Cs2NaMnH6 [P-3m1], +3% biaxial strain in the (0001) plane, other dimensions held; MACE-MPA-0 (machine-learned potential); energy relative to the unstrained cell 5.500 meV/atom; mean in-plane stress, positive in tension 1.405 GPa
Cd2SnGeS6 [R3], on the lattice of Zn2SnGeS6; r²SCAN+D3(BJ); calculated band gap 0.9 eV
Sc4Ag2CuAl [R-3m]; PET-OMat-S (machine-learned potential); elastic constant C44 29.65 GPa; Poisson's ratio (Hill average) 0.318; longitudinal speed of sound in a polycrystal 4.889 km/s; transverse speed of sound in a polycrystal 2.526 km/s; elastic Debye temperature 313.1 K
orthorhombic V$_2$CrSi$_6$ [C222, orthorhombic]; revTPSS; density of states within about 0.2 eV of the Fermi level 0.571 states/eV per atom
rhombohedral TiSn$_2$S$_6$ [R-3, rhombohedral]; rVV10; formation energy -0.7 eV/atom
RuFeP4 [P2/m], +2% biaxial strain in the (001) plane, other dimensions held; r2SCAN; energy relative to the unstrained cell 15.71 meV/atom; mean in-plane stress, positive in tension 9.031 GPa
rhombohedral ordered Sn$_{0.5}$Ge$_{0.5}$Se$_{0.5}$Te$_{0.5}$ [R3m, rhombohedral], +2% strain applied along the [0001] axis; rSCAN; calculated smallest direct gap 0.491 eV
cubic CrFe$_4$Rh [F-43m, cubic], (001) biaxial strain, ε = +2.25%; r2SCAN; net magnetic moment 2.6 μB/atom